[PBEsol on HSE06 geometries] GaN (gallium nitride), substitutional Fe impurity at the Ga site next to a substitutional Ca impurity at the Ga site, charge +1, spin 5/2, about Cs symmetry, nucleus: Ga with 4 N at 1.94 to 1.97 Å, 3.17 Å from the atom with the most spin, mean of 2 alike (remark: the ground state is unsure; not a gapped ground state in this method): ⁶⁹Ga quadrupole coupling constant = 8.25 MHz, local spin population from Voronoi analysis = 0.011 electrons